Calculations on molybdenum diselenide [P63/mmc] with HSE06+D3 yield an atomic volume of 19.1 Å^3/atom.

With RPBE, we obtain for a (100) slab of Ba2Ge3Pt5 [Ibam] (remark: on (100), with the saddle 2.04 eV below the gas) a RPBE activation energy for O2 dissociation from the gas phase of 0.00 eV.

With r2SCAN, we obtain for Li2O6SnTe [Pnn2] a total magnetic moment per atom of 0.00 μB per atom.

With G0W0@r²SCAN (with r²SCAN's spin-orbit coupling added), we obtain for AgAlCd2S4 [I-42m] a calculated E_g^dir (G0W0+SOC) of 2.76 eV and a calculated minimum direct gap minus fundamental gap from G0W0 with spin-orbit coupling of 0.02 eV.